bilayer of α-In2Se3 (fourfold side down) midway between AbBcA BcCaB and AbBcA CaAbC stacking, atomic planes listed from the bottom, A/B/C for anions and a/b/c for cations; HSE06-D3(BJ) on r²SCAN+rVV10 geometries (remark: not checked against measurements; a layer's own planes slip at some shifts, so it may keep its form only by symmetry; sensitive to the layer spacing, which this method didn't relax); energy relative to AbBcA BcCaB stacking 38.00 meV per unit cell